First-principles data

cristobalite-type boron arsenate, neutral vacancy on the boron sublattice, 30 atoms/cell; PBEsol+D3(BJ); net spin moment of the cell 1 μB; largest spin moment on one atom 0.467 μB